First-principles data

Ru(0001) with 1 ML of H in fcc hollow sites, reaction HfCp(NMe2)3 → C11H22HfN3* + H* (by C-H scission; HfCp(NMe2)3 = (cyclopentadienyl)tris(dimethylamido)hafnium), 1.01 nm² periodic slab model
functional: r2SCAN+rVV10
dTS(C–H) of the bond cleaved in the reaction: 1.97 Å
lower bound for the imaginary normal-mode frequency of the first-order saddle point: 515 cm-1
ΔE_ZPE of the transition state with respect to the isolated reactants: -0.13 eV